r2SCAN on r2SCAN+rVV10 geometries run on amorphous SiO2 with a surface OH density of 4.1 nm⁻², intact adsorbed AlMe2(OiPr), at a coverage of 0.69/nm² (remark: one small patch, and a learned potential made the glass; the surface is metastable, as it has a lower form; at best metastable, as a reacted form is lower) finished: adsorption-induced vacuum level shift ΔE_vac (relative to the surface without adsorbate) = -0.70 eV